At the HSE06 with spin–orbit coupling level, holes in Zn2GeS4 (I-42m, no. 121) shows a Seebeck coefficient at 900 K (doping 1e+18 per cm³) of 806 μV/K, a Seebeck coefficient at 900 K (doping 1e+19 per cm³) of 608 μV/K, a Seebeck coefficient at 900 K (doping 1e+20 per cm³) of 410 μV/K and a Seebeck coefficient at 900 K (doping 1e+21 per cm³) of 218 μV/K.
According to HSE06 with spin–orbit coupling, electrons in ordered Mg0.75Zn0.25O (Pm-3m, no. 221) has a Seebeck coefficient at 900 K (doping 1e+18 per cm³) of -483 μV/K, a Seebeck coefficient at 900 K (doping 1e+19 per cm³) of -288 μV/K and a Seebeck coefficient at 900 K (doping 1e+20 per cm³) of -117 μV/K.
According to r2SCAN with spin–orbit coupling, electrons in half-Heusler SnCoTa (remark: The undoped crystal's own electrons and holes change the coefficient by 10 μV/K or more up to 10¹⁸ per cm³ at 900 K, and the second set's often at heavier doping and lower temperature too. Those values hang on the gap, and on giving electrons and holes the same relaxation time. HSE06 gives these bands a gap of 1.44 eV) has a Seebeck coefficient at 900 K (doping 1e+18 per cm³) of -527 μV/K, a Seebeck coefficient at 900 K (doping 1e+19 per cm³) of -557 μV/K, a Seebeck coefficient at 900 K (doping 1e+20 per cm³) of -364 μV/K and a Seebeck coefficient at 900 K (doping 1e+21 per cm³) of -181 μV/K.
According to HSE06 with spin–orbit coupling, electrons in perovskite potassium magnesium fluoride has a Seebeck coefficient at 900 K (doping 1e+18 per cm³) of -551 μV/K, a Seebeck coefficient at 900 K (doping 1e+19 per cm³) of -354 μV/K and a Seebeck coefficient at 900 K (doping 1e+20 per cm³) of -169 μV/K.
According to r2SCAN with spin–orbit coupling, holes in Er2Si2O7 (erbium disilicate) (C2/m, no. 12) has a Seebeck coefficient at 900 K (doping 1e+18 per cm³) of 847 μV/K, a Seebeck coefficient at 900 K (doping 1e+19 per cm³) of 649 μV/K, a Seebeck coefficient at 900 K (doping 1e+20 per cm³) of 451 μV/K and a Seebeck coefficient at 900 K (doping 1e+21 per cm³) of 256 μV/K.
According to r2SCAN with spin–orbit coupling, holes in ReO2F3 (rhenium dioxide trifluoride) (P2_1/c, no. 14) (remark: The holes are so heavy that they may hop rather than move in bands, which the calculation assumes) has a Seebeck coefficient at 900 K (doping 1e+18 per cm³) of 886 μV/K, a Seebeck coefficient at 900 K (doping 1e+19 per cm³) of 688 μV/K, a Seebeck coefficient at 900 K (doping 1e+20 per cm³) of 490 μV/K and a Seebeck coefficient at 900 K (doping 1e+21 per cm³) of 290 μV/K.
At the r2SCAN with spin–orbit coupling level, holes in PtS2 (platinum disulfide) (R-3m, no. 166) (remark: The undoped crystal's own electrons and holes change the coefficient by 10 μV/K or more up to 10¹⁸ per cm³ at 900 K, and the second set's often at heavier doping and lower temperature too. Those values hang on the gap, and on giving electrons and holes the same relaxation time. r2SCAN usually makes a gap too narrow. HSE06 gives these bands a gap of 2.11 eV) shows a Seebeck coefficient at 900 K (doping 1e+18 per cm³) of 828 μV/K, a Seebeck coefficient at 900 K (doping 1e+19 per cm³) of 646 μV/K, a Seebeck coefficient at 900 K (doping 1e+20 per cm³) of 448 μV/K and a Seebeck coefficient at 900 K (doping 1e+21 per cm³) of 248 μV/K.
According to r2SCAN with spin–orbit coupling, holes in Al2Ru3Si3 (P-1, no. 2) (remark: The undoped crystal's own electrons and holes change the coefficient by 10 μV/K or more up to 10¹⁸ per cm³ at 300 K, up to 10¹⁹ at 600 K and up to 10²⁰ at 900 K, and the second set's often at heavier doping and lower temperature too. Those values hang on the gap, and on giving electrons and holes the same relaxation time. HSE06 gives these bands a gap of 0.60 eV) has a Seebeck coefficient at 900 K (doping 1e+18 per cm³) of 161 μV/K, a Seebeck coefficient at 900 K (doping 1e+19 per cm³) of 172 μV/K, a Seebeck coefficient at 900 K (doping 1e+20 per cm³) of 183 μV/K and a Seebeck coefficient at 900 K (doping 1e+21 per cm³) of 84 μV/K.
At the HSE06 with spin–orbit coupling level, electrons in CuGaSeS (Cc) shows a Seebeck coefficient at 900 K (doping 1e+18 per cm³) of -406 μV/K, a Seebeck coefficient at 900 K (doping 1e+19 per cm³) of -217 μV/K and a Seebeck coefficient at 900 K (doping 1e+20 per cm³) of -81 μV/K.
According to r2SCAN with spin–orbit coupling, electrons in BiMg2O6P (Cmcm, no. 63) has a Seebeck coefficient at 900 K (doping 1e+18 per cm³) of -702 μV/K, a Seebeck coefficient at 900 K (doping 1e+19 per cm³) of -504 μV/K, a Seebeck coefficient at 900 K (doping 1e+20 per cm³) of -306 μV/K and a Seebeck coefficient at 900 K (doping 1e+21 per cm³) of -108 μV/K.
According to HSE06 with spin–orbit coupling, electrons in WAlScO6 (P-31c, no. 163) has a Seebeck coefficient at 900 K (doping 1e+18 per cm³) of -772 μV/K, a Seebeck coefficient at 900 K (doping 1e+19 per cm³) of -573 μV/K, a Seebeck coefficient at 900 K (doping 1e+20 per cm³) of -376 μV/K and a Seebeck coefficient at 900 K (doping 1e+21 per cm³) of -182 μV/K.
According to r2SCAN with spin–orbit coupling, electrons in InNaS2 (R-3m, no. 166) has a Seebeck coefficient at 900 K (doping 1e+18 per cm³) of -634 μV/K, a Seebeck coefficient at 900 K (doping 1e+19 per cm³) of -436 μV/K, a Seebeck coefficient at 900 K (doping 1e+20 per cm³) of -244 μV/K and a Seebeck coefficient at 900 K (doping 1e+21 per cm³) of -93 μV/K.
At the HSE06 with spin–orbit coupling level, holes in Cu3PO4 (P-43m) shows a Seebeck coefficient at 900 K (doping 1e+18 per cm³) of 645 μV/K, a Seebeck coefficient at 900 K (doping 1e+19 per cm³) of 605 μV/K, a Seebeck coefficient at 900 K (doping 1e+20 per cm³) of 409 μV/K and a Seebeck coefficient at 900 K (doping 1e+21 per cm³) of 214 μV/K.
At the HSE06 with spin–orbit coupling level, electrons in HgCu2SiTe3Se (Cm, no. 8) shows a Seebeck coefficient at 900 K (doping 1e+18 per cm³) of -343 μV/K, a Seebeck coefficient at 900 K (doping 1e+19 per cm³) of -269 μV/K and a Seebeck coefficient at 900 K (doping 1e+20 per cm³) of -126 μV/K.
At the HSE06 with spin–orbit coupling level, electrons in SrC2O4·H2O (P-1) shows a Seebeck coefficient at 900 K (doping 1e+18 per cm³) of -769 μV/K, a Seebeck coefficient at 900 K (doping 1e+19 per cm³) of -570 μV/K, a Seebeck coefficient at 900 K (doping 1e+20 per cm³) of -372 μV/K and a Seebeck coefficient at 900 K (doping 1e+21 per cm³) of -170 μV/K.
At the r2SCAN with spin–orbit coupling level, holes in As2SO6 (P2_12_12, no. 18) shows a Seebeck coefficient at 900 K (doping 1e+18 per cm³) of 725 μV/K, a Seebeck coefficient at 900 K (doping 1e+19 per cm³) of 527 μV/K, a Seebeck coefficient at 900 K (doping 1e+20 per cm³) of 330 μV/K and a Seebeck coefficient at 900 K (doping 1e+21 per cm³) of 150 μV/K.
At the HSE06 with spin–orbit coupling level, electrons in ordered Ba0.75Sr0.25MoO4 (P1, no. 1) shows a Seebeck coefficient at 900 K (doping 1e+18 per cm³) of -789 μV/K, a Seebeck coefficient at 900 K (doping 1e+19 per cm³) of -591 μV/K, a Seebeck coefficient at 900 K (doping 1e+20 per cm³) of -393 μV/K and a Seebeck coefficient at 900 K (doping 1e+21 per cm³) of -202 μV/K.
At the HSE06 with spin–orbit coupling level, electrons in CaP3 (P-1) shows a Seebeck coefficient at 900 K (doping 1e+18 per cm³) of -102 μV/K, a Seebeck coefficient at 900 K (doping 1e+19 per cm³) of -204 μV/K and a Seebeck coefficient at 900 K (doping 1e+20 per cm³) of -104 μV/K.
According to HSE06 with spin–orbit coupling, electrons in Sr2Ba2P2O (I4/mmm, no. 139) has a Seebeck coefficient at 900 K (doping 1e+18 per cm³) of -506 μV/K, a Seebeck coefficient at 900 K (doping 1e+19 per cm³) of -311 μV/K and a Seebeck coefficient at 900 K (doping 1e+20 per cm³) of -138 μV/K.
According to r2SCAN with spin–orbit coupling, electrons in Hf5Ba6S16 (I4/mmm, no. 139) (remark: The undoped crystal's own electrons and holes change the coefficient by 10 μV/K or more up to 10¹⁸ per cm³ at 900 K, and the second set's often at heavier doping and lower temperature too. Those values hang on the gap, and on giving electrons and holes the same relaxation time. r2SCAN usually makes a gap too narrow. HSE06 gives these bands a gap of 1.32 eV) has a Seebeck coefficient at 900 K (doping 1e+18 per cm³) of -440 μV/K, a Seebeck coefficient at 900 K (doping 1e+19 per cm³) of -326 μV/K and a Seebeck coefficient at 900 K (doping 1e+20 per cm³) of -151 μV/K.
According to r2SCAN with spin–orbit coupling, electrons in SnBi4S7 (P-3m1, no. 164) (remark: The undoped crystal's own electrons and holes change the coefficient by 10 μV/K or more up to 10¹⁸ per cm³ at 300 K, up to 10¹⁹ at 600 K and up to 10¹⁹ at 900 K, and the second set's often at heavier doping and lower temperature too. Those values hang on the gap, and on giving electrons and holes the same relaxation time. r2SCAN usually makes a gap too narrow. HSE06 gives these bands a gap of 0.50 eV) has a Seebeck coefficient at 900 K (doping 1e+18 per cm³) of -113 μV/K, a Seebeck coefficient at 900 K (doping 1e+19 per cm³) of -121 μV/K and a Seebeck coefficient at 900 K (doping 1e+20 per cm³) of -115 μV/K.
According to r2SCAN with spin–orbit coupling, holes in ordered Ba0.5Ca0.5As (P-6m2, no. 187) (remark: The undoped crystal's own electrons and holes change the coefficient by 10 μV/K or more up to 10¹⁸ per cm³ at 300 K, up to 10¹⁹ at 600 K and up to 10²⁰ at 900 K, and the second set's often at heavier doping and lower temperature too. Those values, of which some even have their sign reversed, hang on the gap, and on giving electrons and holes the same relaxation time. r2SCAN usually makes a gap too narrow. HSE06 gives these bands a gap of 0.44 eV) has a Seebeck coefficient at 900 K (doping 1e+18 per cm³) of -125 μV/K, a Seebeck coefficient at 900 K (doping 1e+19 per cm³) of -92 μV/K, a Seebeck coefficient at 900 K (doping 1e+20 per cm³) of 158 μV/K and a Seebeck coefficient at 900 K (doping 1e+21 per cm³) of 126 μV/K.
At the HSE06 with spin–orbit coupling level, holes in MgSrGe2O6 (C2/c, no. 15) (remark: The holes are so heavy that they may hop rather than move in bands, which the calculation assumes) shows a Seebeck coefficient at 900 K (doping 1e+18 per cm³) of 848 μV/K, a Seebeck coefficient at 900 K (doping 1e+19 per cm³) of 650 μV/K, a Seebeck coefficient at 900 K (doping 1e+20 per cm³) of 452 μV/K and a Seebeck coefficient at 900 K (doping 1e+21 per cm³) of 253 μV/K.
At the r2SCAN with spin–orbit coupling level, electrons in GaScO3 (P6_3/mmc, no. 194) shows a Seebeck coefficient at 900 K (doping 1e+18 per cm³) of -522 μV/K, a Seebeck coefficient at 900 K (doping 1e+19 per cm³) of -326 μV/K and a Seebeck coefficient at 900 K (doping 1e+20 per cm³) of -150 μV/K.